Si2Cl6 on a clean silicon (100) surface, p(2×2) reconstruction with asymmetric (buckled) dimers, intact molecule, surface coverage 0.85 nm^-2 by RPBE-D3//r²SCAN+rVV10 (remark: the same calculation in r2SCAN+rVV10 missed its lab check; at best metastable, as a reacted form is lower in r2SCAN+rVV10) => adsorption energy (negative if bound) -0.88 eV
aqueous conversion of [MoO(OH)5]²⁻ (distorted octahedral, doublet) to [MoO2(OH)3]²⁻ (trigonal bipyramidal, doublet), stoichiometry completed with H₂O(l) by LC-ωPBE-D3(BJ)/SMD//B3LYP-D4 with no outer waters (remark: not checked against measurements) => standard free energy change ΔG° at 25 °C -11.7 kJ mol⁻¹
gas-phase ligand-exchange reaction MoO2Br2 + BCl3 → MoO2BrCl + BBrCl2 by ωB97M-V//ωB97X-D3(BJ) => Eckart tunneling coefficient of the highest-lying transition state at 100 °C 1, Eckart tunneling coefficient of the highest-lying transition state at 200 °C 1, Eckart tunneling coefficient of the highest-lying transition state at 300 °C 1, Eckart tunneling coefficient of the highest-lying transition state at 400 °C 1
gas-phase dissociative electron attachment e⁻ + W(O)Me → WO + CH3⁻ by ωB97M-V//ωB97X-D3(BJ) (remark: not checked against measurements; a ground state's spin is unsure) => reaction threshold energy from thermochemistry at 0 K 2.61 eV
amorphous HfO2 with 6.7 OH per nm², reaction Hf(NEtMe)4 → HfC12H32N4(H)* (in which the surface's O-H bond parts, with what it took from the surface in brackets; Hf(NEtMe)4 = tetrakis(ethylmethylamido)hafnium) at a full inhibitor layer of trimethoxy(propyl)silane (bound by Si(nPr)(OMe)3 + H* → SiC5H13O2* + CH4O; 2.5 per nm²), less one molecule per cell,, 1.19 nm² cell, gas at 10 Pa by transition-state theory on ωB97M-V//r²SCAN+rVV10 (remark: not checked against measurements; crowded by its periodic images; one patch of a glass that a learned potential made; the product can fall back, so it assumes a further step that takes 1 s; with estimated vibrations) => log10 of the site-normalised net rate (s⁻¹) at 150 °C, parallel reactions not considered -8.0, log10 of the site-normalised net rate (s⁻¹) at 250 °C, parallel reactions not considered -10.3, log10 of the site-normalised net rate (s⁻¹) at 350 °C, parallel reactions not considered -11.9
amorphous SiO2 with 4.1 OH groups/nm², C atom (in a molecule with no bond to the surface; bonded to 2 H and 2 C) of intact adsorbed (2,4-dimethylpentadienyl)(ethylcyclopentadienyl)ruthenium, areal coverage of 0.69 per square nanometer by HSE06 ΔSCF on r²SCAN+rVV10 geometries (remark: its lab check passed, but had no case like this; one small patch, and a learned potential made the glass; the surface is metastable, as it has a lower form) => C 1s XPS binding energy referred to the vacuum level of the surface before adsorption and calibrated to a single measured peak 290.19 eV
clean Si(001)-2×1, with its top layer of As, reaction Ge (adatom) + As (top layer) → Ge (top layer) + As (adatom) (incorporation of an adatom), 2.36 nm² cell by RPBE//r²SCAN+rVV10 (remark: not checked against measurements; includes a rearrangement of the surface) => E_incorp (negative if energetically favourable) 0.53 eV
amorphous In2O3, O atom (bonded to 3 In; 3.47 Å from the defect) at interstitial H (charge +1; as a hydroxyl; nearest metals In at 2.6 Å, In at 2.7 Å, In at 2.8 Å, In at 2.9 Å and In at 3.1 Å) by r2SCAN (remark: such values missed their lab check; a learned potential made the glass) => NQCC C_Q for ¹⁷O 2.81 MHz, EFG asymmetry parameter η 0.41
the reaction CH2CHCH* → CHCHCH* + H* on Si-terminated tetragonal WSi2(112) by harmonic transition-state theory on rev-vdW-DF2 (remark: this method missed its lab check on barriers) => log10 k_f(200 °C) in s⁻¹ -1.5, log10 k_f(300 °C) in s⁻¹ 1.1, log10 k_f(400 °C) in s⁻¹ 2.9, log10 of the reverse reaction rate per site in s⁻¹ at unit coverages and 300 °C 1.4
gaseous AlCl(NMe2)2⁺, doublet, cation of: chlorobis(dimethylamido)aluminium by ωB97X-D3(BJ) => E_ZPE 4.532 eV
amorphous In-Ga-Zn oxide (In:Ga:Zn = 2:1:1), O atom (bonded to 1 In, 1 Ga and 1 Zn; 3.42 Å from the defect) at interstitial H (charge -1; as a hydroxyl; nearest metals Zn at 2.1 Å, Zn at 2.3 Å, Ga at 2.3 Å, In at 2.7 Å and In at 3.0 Å) by r2SCAN (remark: not checked against measurements; a learned potential made the glass; it may ionize in a larger cell; metals trap two of the electrons, and in HSE06 such forms are almost never as stable as charge +1; without the cell's charged background, about 0.2 eV higher per unit of positive charge; with the core hole its sign may differ) => initial-state O 1s binding energy relative to the average for oxygen in the defect-free film -0.44 eV, initial-state oxygen 1s core-electron binding energy minus that of the same atom without the defect -0.17 eV
amorphous In-Ga-Zn oxide (In:Ga:Zn = 1:3:2), O atom (bonded to 3 Ga; 3.23 Å from the defect) at interstitial H (charge -1; as a hydroxyl; nearest metals Zn at 2.4 Å, Zn at 2.5 Å, Zn at 2.8 Å, In at 2.9 Å and Ga at 2.9 Å) by HSE06 on r²SCAN geometries (remark: such values missed their lab check; a learned potential made the glass; metals trap two of the electrons, and in HSE06 such forms are almost never as stable as charge +1) => NQCC C_Q for ¹⁷O 5.98 MHz
low-density amorphous structure of InGaZnO4 at 5.53 grams per cubic centimetre, O atom (neighbours Ga at 1.85 Å (which has 4 O), Ga at 1.88 Å (4 O), Zn at 2.05 Å (5 O); 2.61 Å from the defect) at interstitial H (charge -1; as H on metal; nearest metals Ga at 1.7 Å, Ga at 2.0 Å, Zn at 2.9 Å, Ga at 2.9 Å and Ga at 3.4 Å) by LAK ΔSCF on r²SCAN geometries (remark: not checked against measurements; a learned potential made the glass; usually not the lowest form at this charge; includes a lasting rearrangement of the glass; without the cell's charged background, about 0.2 eV higher per unit of positive charge) => O 1s core-level binding energy shift relative to the O average in the defect-free film -0.07 eV
MgAl2O4 spinel, Na-for-Al substitution (NaAl) by DD-RSH-CAM (remark: a charge may not be stable) => zero-phonon energy for electron capture at a centre of charge -1 5.99 eV, Franck–Condon shift for electron capture at charge -1 1.58 eV, mean energy of the phonons coupled to electron capture by a center of charge -1 73 meV, lower limit of the Huang-Rhys parameter for electron capture at q = -1 21.5, classical activation energy for non-radiative electron capture by a centre of charge -1 3.09 eV, peak emission energy E_em for electron capture at charge -1 (if radiative) 4.42 eV
amorphous 1:1:4 indium-gallium-zinc oxide, O atom (bonded to 1 In and 2 Zn; 2.98 Å from the defect) at interstitial H (charge +1; as a hydroxyl; nearest metals Zn at 2.5 Å, Zn at 2.5 Å, Zn at 2.6 Å, Zn at 2.7 Å and Ga at 3.2 Å) by HSE06 on r²SCAN geometries (remark: such values missed their lab check; a learned potential made the glass) => NQCC C_Q for ¹⁷O -3.48 MHz
isolated system of one neutral argon atom and one neutral calcium atom, lowest-lying state found, measured from the free-atom dissociation limit by scalar-relativistic ωB97M-V (remark: not checked against measurements) => interaction energy at a separation of 1.1 Å 67.28 eV, interaction energy at a separation of 1.2 Å 48.45 eV, interaction energy at a separation of 1.3 Å 34.82 eV, interaction energy at a separation of 1.4 Å 25.14 eV, interaction energy at a separation of 1.5 Å 18.08 eV, interaction energy at a separation of 1.6 Å 12.92 eV